## isolated In adatom on F-covered Si(111) (F bound 1:1 to the top-layer Si atoms)
r2SCAN+rVV10 results
remark: this method missed its lab check on metal adatoms; may depend on the cell and k-mesh; an idealized termination
adatom adsorption energy E$_{ads}$ (gas-phase atom as zero, negative if bound): -1.673 eV

## a single B adatom on Ag(100)
r2SCAN+rVV10 results
remark: not checked against measurements
adatom adsorption energy E$_{ads}$ (gas-phase atom as zero, negative if bound): -4.235 eV

## single In adatom on monolayer MoSe$_{2}$
HSE06+D3(BJ)//r2SCAN+rVV10 results
remark: the same calculation in r2SCAN+rVV10 missed its lab check on metal adatoms; D3's coefficients switch near this geometry
adatom adsorption energy E$_{ads}$ (gas-phase atom as zero, negative if bound): -1.487 eV

## a single Ti adatom on monolayer WS2 under 1.5% of biaxial tension
DFT (PBEsol) results
remark: the same calculation in r2SCAN+rVV10 missed its lab check on metal adatoms
adatom adsorption energy E$_{ads}$ (gas-phase atom as zero, negative if bound): -2.576 eV

## isolated Ta adatom on graphene under 3% biaxial tensile strain
rev-vdW-DF2 results
remark: the same calculation in r2SCAN+rVV10 missed its lab check on metal adatoms; a closer site of lower spin may have been missed
adatom adsorption energy E$_{ads}$ (gas-phase atom as zero, negative if bound): -2.022 eV

## a single Sn adatom on Cu(110)
DFT (PBEsol) results
remark: the same calculation in r2SCAN+rVV10 missed its lab check on metal adatoms
adatom adsorption energy E$_{ads}$ (gas-phase atom as zero, negative if bound): -4.521 eV

## Mg_1 on Pt(111)
RPBE results
remark: the same calculation in r2SCAN+rVV10 missed its lab check on metal adatoms
adatom adsorption energy E$_{ads}$ (gas-phase atom as zero, negative if bound): -2.661 eV

## a single Sb adatom on Ru(10-10)
r2SCAN+rVV10 results
remark: not checked against measurements; the slab's magnetism may be an artefact
adatom adsorption energy E$_{ads}$ (gas-phase atom as zero, negative if bound): -5.315 eV

## Ti_1 on Ir(110)
DFT (PBEsol) results
remark: the same calculation in r2SCAN+rVV10 missed its lab check on metal adatoms
adatom adsorption energy E$_{ads}$ (gas-phase atom as zero, negative if bound): -7.871 eV

## a single H adatom on Zn(0001)
r2SCAN+rVV10 results
remark: not checked against measurements
adatom adsorption energy E$_{ads}$ (gas-phase atom as zero, negative if bound): -1.753 eV

## single Pt atom adsorbed on the Ti(0001) surface at a biaxial tensile strain of 1.5%
RPBE results
remark: the same calculation in r2SCAN+rVV10 missed its lab check on metal adatoms
adatom adsorption energy E$_{ads}$ (gas-phase atom as zero, negative if bound): -6.559 eV

## single Os adatom on monolayer MoTe$_{2}$
DFT (PBEsol) results
remark: the same calculation in r2SCAN+rVV10 missed its lab check on metal adatoms; the adatom is metastable, as it's lower once it enters or rearranges the surface
adatom adsorption energy E$_{ads}$ (gas-phase atom as zero, negative if bound): -3.653 eV

## single Co adatom on Mo(110) with Zr in a quarter of its top layer
RPBE results
remark: the same calculation in r2SCAN+rVV10 missed its lab check on metal adatoms; functionals disagree on its spin; the added element's arrangement is assumed
adatom adsorption energy E$_{ads}$ (gas-phase atom as zero, negative if bound): -4.060 eV

## Pd_1 on bare monoclinic HfO$_{2}$($\bar{1}$11)
HSE06+D3(BJ)//r2SCAN+rVV10 results
remark: the same calculation in r2SCAN+rVV10 missed its lab check on metal adatoms
adatom adsorption energy E$_{ads}$ (gas-phase atom as zero, negative if bound): -1.914 eV

## atomic Co on a single HfSe$_{2}$ sheet (1T polytype, isolated adatom)
DFT (PBEsol) results
remark: the same calculation in r2SCAN+rVV10 missed its lab check on metal adatoms; functionals disagree on its spin
adatom adsorption energy E$_{ads}$ (gas-phase atom as zero, negative if bound): -4.617 eV

## Mg_1 on Zr(0001)
r2SCAN+rVV10 results
remark: this method missed its lab check on metal adatoms; the slab's magnetism may be an artefact
adatom adsorption energy E$_{ads}$ (gas-phase atom as zero, negative if bound): -2.032 eV

## single Ag atom adsorbed on the Au(111) surface at a biaxial tensile strain of 1.5%
RPBE results
remark: the same calculation in r2SCAN+rVV10 missed its lab check on metal adatoms
adatom adsorption energy E$_{ads}$ (gas-phase atom as zero, negative if bound): -1.691 eV

## atomic Zn on a single PtS$_{2}$ sheet (1T polytype, isolated adatom)
DFT (PBEsol) results
remark: the same calculation in r2SCAN+rVV10 missed its lab check on metal adatoms
adatom adsorption energy E$_{ads}$ (gas-phase atom as zero, negative if bound): -0.363 eV

## a single Mn adatom on monolayer 1T-PtSe2
r2SCAN+rVV10 results
remark: this method missed its lab check on metal adatoms; the adatom is only metastable, as it can enter the surface; the adatom is metastable, as it's lower once it enters or rearranges the surface
adatom adsorption energy E$_{ads}$ (gas-phase atom as zero, negative if bound): -2.073 eV

## Ni adatom on bare InP(110)
HSE06+D3(BJ)//r2SCAN+rVV10 results
remark: the same calculation in r2SCAN+rVV10 missed its lab check on metal adatoms; the adatom is metastable, as it's lower once it enters or rearranges the surface; it lies within the top layers, so is no ordinary adatom
adatom adsorption energy E$_{ads}$ (gas-phase atom as zero, negative if bound): -2.760 eV

## B adatom on bare GaN(10$\bar{1}$0)
r2SCAN+rVV10 results
remark: not checked against measurements; the adatom is metastable, as it's lower once it enters or rearranges the surface
adatom adsorption energy E$_{ads}$ (gas-phase atom as zero, negative if bound): -4.905 eV

## isolated N adatom on clean anatase TiO$_{2}$(101)
r2SCAN+rVV10 results
remark: not checked against measurements
adatom adsorption energy E$_{ads}$ (gas-phase atom as zero, negative if bound): -2.062 eV

## a single In adatom on TiN(111), with a full layer of NH in the places of the next N
rev-vdW-DF2 results
remark: the same calculation in r2SCAN+rVV10 missed its lab check on metal adatoms; an idealized termination
adatom adsorption energy E$_{ads}$ (gas-phase atom as zero, negative if bound): -1.898 eV

## Si_1 on Rh(100)
DFT (PBEsol) results
remark: not checked against measurements
adatom adsorption energy E$_{ads}$ (gas-phase atom as zero, negative if bound): -7.133 eV